Ba6TiO8 (Fm-3m) was studied in DFT-r2SCAN, where its volume equals 20.1 Å³/atom.
NbAgCo2Ni2 (Imm2) was studied in DFT-PBEsol, where its formation energy equals -0.08 eV/atom.
niobium boride (Nb3B4) (Immm, #71) (+3% shear strain between [010] and [001]) was studied in DFT-r2SCAN, where its lowest optical phonon at the zone centre (negative if imaginary) equals 197.3 cm⁻¹.
MgYPdRh (F-43m) was studied in PET-OMAD-S (machine-learned potential), where its shear modulus (Hill average) equals 19.00 GPa, its Young's modulus (Hill average) equals 53.79 GPa, its elastic constant C11 equals 112.3 GPa, its elastic constant C12 equals 102.9 GPa, its elastic constant C44 equals 43.38 GPa and its Poisson's ratio (Hill average) equals 0.415.